Formula, Case, Method, Remark, log10 of the ratio of the uptake rate on Mo(110) to that on TiO2 at 250 °C, log10 of the ratio of the uptake rate on Mo(110) to that on TiO2 at 400 °C, log10 of the ratio of the uptake rate on Mo(110) to that on TiO2 at 550 °C
bare Mo(110) versus amorphous TiO2 with 4.1 OH per nm², "initial uptake of MoF6 with no inhibitor, precursor at 10 Pa", transition-state theory on rev-vdW-DF2//r²SCAN+rVV10 (no better than guessing on published processes), "this method missed its lab check on sticking probabilities; first steps on ideal surfaces, not a film's selectivity; one patch of a glass that a learned potential made; this approach missed its lab check on selectivity; uptake on Mo(110) may be too high; uptake on TiO2 may be too high", 4.3, 4.2, 4.1